DFT results

Calculations on a CuInP2S6-type monolayer of CuGaP2Se6 in its polar form (the polar form is taken with its dipole pointing up, in an applied vertical field D/ε0, positive upward, atoms held fixed) with r2SCAN+rVV10 (remark: not checked against measurements) yield a calculated E_g at -2 V/nm of 1.243 eV, a calculated E_g at -1 V/nm of 1.240 eV, a calculated E_g at -0.4 V/nm of 1.237 eV, a calculated E_g at 0 V/nm of 1.235 eV, a calculated E_g at 0.4 V/nm of 1.233 eV and a calculated E_g at 1 V/nm of 1.230 eV.

With PBEsol on HSE06 geometries, we obtain for the point defect Pt_Al in sapphire (aluminium oxide) (charge 0, spin 1/2, about C1 symmetry, nucleus: O with 3 Al at 1.86 to 2.04 Å and 1 Pt at 2.03 Å, 2.03 Å from the atom with the most spin) a ¹⁷O A_iso of -16.8 MHz, a uniaxial hyperfine constant b of the oxygen-17 nucleus (A∥ = a + 2b) of -4.06 MHz, an electric quadrupole interaction constant eQV_zz/h of O-17 of -4.34 MHz and a ∫(ρ↑ − ρ↓) dV over the atom's Voronoi cell of 0.021 electrons.

Calculations on the B_Si-Hf_Si complex in beta-trisilicon tetranitride (charge -1) with r2SCAN meta-GGA (remark: such values missed their lab check) yield a defect-induced change in the 1s binding energy of one nitrogen atom 3.2 Å from the center of the defect (initial-state model, relative to the perfect crystal) of -0.85 eV, an initial-state E_B(defective) − E_B(pristine) for Si 2p, averaged over 2 atoms 3.4 Å from the defect center of -0.67 eV, a defect-induced change in the 1s binding energy of one nitrogen atom 3.6 Å from the center of the defect (initial-state model, relative to the perfect crystal) of -0.81 eV and an initial-state E_B(defective) − E_B(pristine) for Si 2p, averaged over 2 atoms 4.2 Å from the defect center of -0.61 eV.

With HSE06 hybrid DFT, we obtain for the Ca_Y-Vac_O complex in cubic yttrium(III) oxide (in its lowest form at each charge) (remark: the supercell may bias an open shell's anisotropy; not checked against measurements) an ε(0/-1) − E_VBM at ΔV/V = -1.5% (hydrostatic) of 4.651 eV, an ε(0/-1) − E_VBM at ΔV/V = +1.5% (hydrostatic) of 4.598 eV, a defect level (0/-1) above E_v with -2% biaxial strain in the (001) plane, in the energetically preferred orientation of 4.621 eV, a defect level (0/-1) above E_v with +2% biaxial strain in the (001) plane, in the energetically preferred orientation of 4.528 eV, an ε(0/-1) − E_VBM for the lowest-energy orientation under [110] uniaxial stress at -1% strain of 4.619 eV and an ε(0/-1) − E_VBM for the lowest-energy orientation under [110] uniaxial stress at +1% strain of 4.597 eV.

Calculations on an In atom (bonded to 6 O; 3.34 Å from the defect) at interstitial H (charge -1; as H on metal; nearest metals In at 1.7 Å, Zn at 1.8 Å, In at 2.1 Å, In at 3.3 Å and In at 3.4 Å) in amorphous In-Zn-O with In:Zn = 2:1 with LAK on r2SCAN geometries (remark: such values missed their lab check, which had only other elements; a learned potential made the glass; usually not the lowest form at this charge) yield a ¹¹⁵In quadrupole coupling C_Q (eQV_zz/h) of 161 MHz.

With r2SCAN meta-GGA, we obtain for an In atom (bonded to 6 O; 3.83 Å from the defect) at an O vacancy with one H 2.3 Å away (charge +1; as H on metal; the missing O was bonded to 1 In, 1 Ga and 2 Zn; the metals nearest to the vacant site are Ga at 2.0 Å, Zn at 2.2 Å, Zn at 2.4 Å, In at 3.0 Å and Ga at 3.1 Å) in amorphous InGaZnO4 (remark: such values missed their lab check, which had only other elements; a learned potential made the glass) a ¹¹⁵In quadrupole coupling C_Q (eQV_zz/h) of 163 MHz and an electric-field-gradient (EFG) asymmetry η of 0.86.

With PBEsol on r2SCAN geometries, we obtain for vacancy-mediated Bi diffusion in cubic Au (gold) in Fm-3m, cubic (on Au's site, paired with a vacancy of Au) (remark: the same calculation in r2SCAN missed its lab check on differences between solutes) an E_a for diffusion, equilibrium c_v of 1.04 eV and a diffusion activation energy at constant vacancy concentration of 0.38 eV.

With LAK on r2SCAN geometries, we obtain for an O atom (bonded to 3 Ga at 1.85 to 1.87 Å) in amorphous In-Ga oxide (In:Ga = 1:5) (defect-free, quenched sample 4) (remark: such values missed their lab check; a learned potential made the glass) a NQCC C_Q for ¹⁷O of 4.63 MHz.

With r2SCAN meta-GGA, we obtain for helium trapped by the nickel vacancy in trigonal Ni2Al3 in P-3m1, trigonal (He next to 8 Al and 5 Ni) a nearest He–Al separation of 2.46 Å, a nearest He–Ni separation of 2.84 Å, a distance from He to the nearest occupied ideal Al lattice site of 2.32 Å and a distance from He to the nearest Ni vacancy of 2.8 Å.

With ωB97M-V//ωB97X-D3(BJ), we obtain for gaseous Co(EtCp)F (name: (ethylcyclopentadienyl)fluorocobalt) (remark: not checked against measurements) a vertical first electron affinity of 1.04 eV, an AEA of 1.19 eV and a VDE (anion) of 1.21 eV.

Calculations on gaseous IrCp(vtms)(CO)⁻ (doublet, anion of: carbonyl(cyclopentadienyl)(vinyltrimethylsilane)iridium) with ωB97X-D3(BJ) (remark: the ion is at best metastable) yield a shortest distance from the central iridium atom to a ligand carbon atom of 1.816 Å, a maximum Ir–C distance (central atom to ligand) of 3.037 Å, a C–Ir–Ct angle (Ct = cyclopentadienyl centroid) of 131 °, a C-Ir-vtms angle of 109 degrees and a Cp-Ir-vtms angle of 120 degrees.

Calculations on the aqueous cleavage of the Si-P bond of Si(OH)3-PH2 (a cluster model of phosphorus-doped silicon) by HF (3 further explicit waters, etchant at 1 mol/L, associative path) with PBE0-D3(BJ)/SMD//B3LYP-D4 (remark: this method missed its lab check) yield an activation free energy at 25 °C (largest rise from the reactants or any earlier minimum) of 60.8 kJ/mol and a log10 k (Eyring, per bond, k in s⁻¹, 25 °C, 1 M etchant) of 2.1.